| Crystal | Space group | Case | Theory | Remark | Defect formation energy [eV] |
|---|---|---|---|---|---|
| tetragonal Fe2KLaO6 | P4/mmm | neutral potassium vacancy, 40-atom supercell, elemental reference states | HSE06 | doubtful: it includes the strain energy of another functional's geometry | 4.4 |
| hexagonal HfN2Sc | P63/mmc | neutral nitrogen vacancy, 32-atom supercell, elemental reference states | PET-MAD-S 1.6 (machine-learned potential) | - | 4.2 |
| monoclinic C6Mo2Ti3W | C2/m | neutral carbon vacancy (next to 1 Mo, 3 Ti and 2 W), 36-atom supercell, elemental reference states | HSE06 | doubtful: it includes the strain energy of another functional's geometry | 0.0 |
| tetragonal AlLa12Sn3 | P4/mmm | neutral interstitial neon atom, 32-atom supercell, elemental reference states | OFR2 | doubtful: it includes the strain energy of another functional's geometry | 2.6 |